Simulation summary

NH3 binding to [Bi(NH3)2(H2O)6]³⁺ in water (giving [Bi(NH3)3(H2O)5]³⁺ + H2O) | r2SCAN-D4/SMD//B3LYP-D4 with 12 explicit outer waters (remark: the same calculation in ωB97M-V/SMD missed its lab check; the method's mean absolute error on like measurements is 2.9 log units) | log10 of the stability constant at 25 °C: 1.0
isolated slab with 8 metal-atom layers built from bulk antipolar Pbca Hf0.5Zr0.5O2 in the (201) orientation, indices based on a 10.0 × 5.2 × 5.1 Å unit cell, layered Hf/Zr ordering, 6 adsorbed H2O per face, 75 Å² surface cell | PBEsol on r2SCAN+rVV10 geometries (remark: not checked against measurements; some molecules are loosely bound and turn easily; sensitive to the arrangement of H) | magnitude of the vacuum-level offset between the two faces: 0.21 eV
trigonal Al3Ni2 (P-3m1), P diffusing interstitially, minimum-energy state with P replacing and expelling an Al atom, at the highest saddle for diffusion within the (001) plane, 3 Ni and 6 Al around P, displaced host Al | r2SCAN meta-GGA | d_min(P-Ni): 2.27 angstrom | d_min(P-Al): 2.32 angstrom | distance from P to the nearest ideal Al lattice site (vacant): 1.44 angstrom
single Cl-for-O substitution in an amorphous oxide with cation composition In:Ga:Zn = 1:1:4, EF − E_CBM = 0, vs. ½Cl2 and ½O2 | HSE06 hybrid DFT (remark: a learned potential made the glass; not checked against measurements) | formation energy standard deviation among defect sites, charge +1: 0.75 eV
gaseous Y(iPr-fmd)3, name: tris(N,N'-diisopropylformamidinato)yttrium | ωB97M-V//ωB97X-D3(BJ) | N(2p) character of the hole left by vertical ionisation: 85 % | C(2p) character of the hole left by vertical ionisation: 8 % | rms radius of the hole orbital for vertical ionization: 1.9 angstrom
reaction Sc(Me-amd)Cp2* → Sc(CH3NC(CH3)NCH2)Cp2* + H* on Sc/Si-terminated ScSi(010) (axes c < a < b), Me-amd: N,N'-dimethylacetamidinate | rev-vdW-DF2 (remark: this method missed its lab check; further bonds break past the saddle) | transition-state energy relative to the gas-phase reactant: -1.58 eV
InGaZnO4 with an amorphous structure, reaction In-O + H2 → In-H + H-O of one molecule with one In-O bond, representative In–O bond of 2.19 Å, attacked In 6-coordinated by O, leaving O bonded to 4 In at 108°, 112° and 139° to the bond, pristine glass before the molecule arrives | r2SCAN+rVV10 (remark: a learned potential made the glass) | q_Bader(attacked In): 1.96 e | q_Bader(leaving O): -1.28 e
In-Ga-Zn oxide (amorphous, 10:1:1 metal atomic ratio), Ga atom (neighbours O at 1.83, 1.85 and 1.87 Å; H at 1.63 Å; nearest metal Ga at 2.98 Å; 1.63 Å from the defect) at an O vacancy holding one H (charge +1; as H on metal; the missing O was bonded to 2 Ga and 1 Zn; nearest metals Ga at 1.8 Å, Zn at 1.9 Å, Ga at 2.8 Å, Ga at 3.2 Å and In at 3.5 Å) | r2SCAN meta-GGA (remark: not checked against measurements; a learned potential made the glass; without the cell's charged background, about 0.2 eV higher per unit of positive charge; with the core hole its sign may differ) | initial-state Ga 1s core-level shift (CLS) from the mean Ga binding energy in the defect-free film: 0.10 eV | Ga 1s binding energy shift in the initial-state approximation, relative to the same atom without the defect: 0.17 eV
the reaction SiH3N(CH3)2* → N(CH3)2* + SiH3* on Co/Si-terminated CoSi(100) precovered with 3.4 CO per nm², 1.17 nm² cell | rev-vdW-DF2 (remark: this method missed its lab check on clean surfaces' barriers; an adsorbed state may be short-lived; it may split as it lands; only an estimate, as no saddle converged) | intrinsic activation energy of the surface step, from the adsorbed reactant: 1.23 eV
β-Ga2O3 (C2/m), Be on Ga's site next to Cl on O's site, charge +2, at a 4-fold site of Ga and a 3-fold site of O, C1 symmetry, local vibrational mode: the highest of 2 | PBEsol at r2SCAN's lattice (remark: its lab check passed, but had no case like this; the ground state's spin is unsure) | harmonic wavenumber: 886 cm-1
theta-Al2O3, F_O–F_O center, charge +1, spin 1/2, on the O site with 3 Al at a mean 1.83 Å and the O site with 3 Al at a mean 1.79 Å, about C1 symmetry, nucleus: F with 3 Al at 1.85 to 2.12 Å, part of the defect, 1.85 Å from the atom with the most spin | HSE06 hybrid DFT (remark: this charge is never the stable one; in a test radical the isotropic part was over 25% off the all-electron value) | isotropic ¹⁹F hyperfine coupling constant: 728 MHz | anisotropic hf coupling A_aniso of ¹⁹F (A∥ = A_iso + 2A_aniso): 54.1 MHz
clean (100) surface of TiN, surface Ti atom (bonded to 5 N, and to N of the adsorbate; 0.1 Å below the adsorbate-free surface's top heavy atom) beside intact adsorbed SiH3(NMe2), surface concentration Γ = 0.86 nm⁻² | r2SCAN+rVV10 | smallest bond length d(Ti–N): 2.01 angstrom | d_max(Ti–N): 2.25 angstrom | length of the Ti-N bond to the adsorbed species: 2.45 angstrom
reaction Al(MeCp)Cl2* → AlCl2* + (MeCp)* on Al-terminated D023-ZrAl3(110) | harmonic transition-state theory on optB88-vdW//rev-vdW-DF2 (remark: the same calculation in rev-vdW-DF2 missed its lab check on barriers) | 200 °C forward rate constant, log10(k/s⁻¹): 8.6 | 300 °C forward rate constant, log10(k/s⁻¹): 9.3 | 400 °C forward rate constant, log10(k/s⁻¹): 9.9 | log10 of the backward rate constant in site⁻¹ s⁻¹ at 300 °C and unit coverages: 9.4 | log10 of the reactive sticking coefficient at 300 °C: 0.0
monoclinic HfO2 (P21/c), Mg on Hf's site next to Y on Hf's site, charge 0, spin 1/2, about C1 symmetry, nucleus: O with 1 O at 1.32 Å, 1 Hf at 2.26 Å and 1 Y at 2.39 Å, 1.32 Å from the atom with the most spin | r2SCAN on HSE06 geometries (remark: the sign means little, as η is near 1) | ¹⁷O CQ: -14.9 MHz
wurtzite AlN (P63mc), Ag on Al's site, net spin 2 μB at charge 0 and 1 μB at charge -1 | HISS (remark: such barriers missed their lab check, and real ones can be far lower) | Marcus activation energy for hole capture by the defect in charge state -1: 1.00 eV
reaction Rh(CH2CHCH2)* → Rh* + CH2CHCH2* on Si-terminated MnP-type RhSi(011) (axes b < a < c) precovered with 15.2 Si per nm², 1.58 nm² of surface per periodic cell | RPBE//rev-vdW-DF2 (remark: the saddle has no imaginary mode on a rigid slab; the surface itself rearranges) | intrinsic activation energy of the surface step, from the adsorbed reactant: 0.30 eV | reverse activation barrier from the separately adsorbed products: 0.38 eV